Q: What does PET-OMat-S (machine-learned potential) give for MnPt5 (Cmmm)?
A: The volume is 15.3 A^3/atom.

Q: What does MACE-MPA-0 (machine-learned potential) give for InBiO4 (Cmmm)?
A: The enthalpy of formation is -1.30 eV atom⁻¹.

Task: estimate the PET-OMat-S (machine-learned potential) result for YIr3Al2 (P6/mmm).
Answer: volume 17.2 A^3/atom

Task: estimate the MACE-MPA-0 (machine-learned potential) result for neutral V_Se (site 2 of 4) in a sheet of ordered Hf0.75Ti0.25Se2 (supercell size: 36 atoms, reference: pure elements).
Answer: formation enthalpy 1.71 eV

Q: What does r2SCAN+rVV10 give for Fe_Al (next to 6 Al and 6 Co) in Co2Al5 (P63/mmc) (1 of 20 replaced)?
A: The electronic DOS in a window of about ±0.4 eV centered on the Fermi energy is 0.314 states/eV per atom, the spin polarization P close to the Fermi level is -9.27 %, the M_tot per cell is 4.277 μ_B and the maximum local spin moment is 2.816 μ_B.

Q: What does HSE give for TbHg (Pm-3m)?
A: The net magnetization is 3.34 Bohr magnetons per atom.

Task: estimate the HSE12s result for the (0001) surface of RhCu2 (P-3m1) (12.5 Å film) (remark: doubtful: it includes the strain energy of another functional's geometry).
Answer: surface formation energy 1.38 J m-2

Q: What does LDA give for BaPdIn(010) (C2/m) (7.1 Å thick film)?
A: The computed band gap E_g is 0.00 eV.